First-principles data

r²SCAN run on InGaZnO4 (space group R3m) doped with 1.4×10²¹ cm⁻³ V on 11.1% of the Ga sites, crystal with Ga and Zn in separate layers, periodic array of neutral dopants, at the undoped r2SCAN lattice, site symmetry m, no spin-orbit coupling (remark: not checked against measurements; another form is close in energy, and other methods may prefer it) finished: theoretical change in the band gap on doping (between the host-like band edges) = 0.084 eV